According to rev-vdW-DF2, the band of the bend of OH bonded to Si and Zr (mixed with the Si-O stretch of OH bonded to Si; one mode per cell) at the reacting site after the step Zr-O-H* + Hf(NMe2)4 → Zr-O-Hf(NMe2)3* + HNMe2 (earlier: ZrCl4 binds at O-H and loses Cl as HCl, then H2O replaces the grafted group's Cl with OH, releasing HCl (three times)) on (101) surface of α-cristobalite SiO2 with 4.9 Q³ silanols/nm² (computational cell 1.6 nm² in area) (remark: such values missed their lab check in r2SCAN+rVV10; the product may have lower forms) has a vibrational frequency in the harmonic approximation of 971 1/cm.
According to rev-vdW-DF2, the band of the rock of GeH3 bonded to Ge (2 modes per cell) at the reacting site after the step Ge2H6(g) → Ge2H5* + H* (at the two atoms of one dimer (bare Si and bare Ge)) on otherwise H-covered Si(001)-2×1 (2.4 nm² cell) (remark: the product may have lower forms) has an ω_harm (intensity-weighted mean) of 440 1/cm.